Simulation summary

amorphous SiO2 with 4.1 OH per 100 Å² of surface, HfCl4 adsorbed on a full inhibitor layer of methanesulfonic acid (bound by MeSO3H + OH* → CH3SO3* + H2O; 3.4 per nm²), 1.45 nm² cell, gas at 10 Pa; transition-state theory on rev-vdW-DF2//r2SCAN+rVV10 (remark: not checked against measurements; one patch of a glass that a learned potential made; the slab has a lower form; with estimated vibrations); log10 of the fractional coverage of physisorbed or chemisorbed intact molecules in equilibrium with the gas at 250 °C, not counting reactions: -5.5